Simulation summary

Task: estimate the r²SCAN result for an O atom (neighbours Ga at 1.88 Å (which has 4 O), Ga at 2.03 Å (5 O), In at 2.12 Å (5 O); 2.09 Å from the defect) at an O vacancy (charge +2; the missing O was bonded to 1 In, 1 Ga and 2 Zn; nearest metals Ga at 1.9 Å, In at 2.1 Å, Zn at 2.5 Å, Zn at 2.5 Å and In at 3.7 Å) in amorphous InGaZnO₄ quenched at 3 K/ps (remark: such values missed their lab check; a learned potential made the glass).
Answer: ¹⁷O C_Q 4.46 MHz and η (EFG) 0.73